Computed values

rhombohedral LaAlO$_{3}$, interstitial P (P$_{\mathrm{i}}$) diffusion, path: the lowest for long-range travel, charge -1
functional: r²SCAN
remark: rough, as the host's stress is far from linear; depends on the cell's size; a rival form or path lies close; it may have changed its form; not checked against measurements
diffusion barrier at +2% equibiaxial strain in the (001) plane: 0.852 eV
E$_{m}$ under [100] uniaxial stress at +1% strain (most favourable orientation): 1.304 eV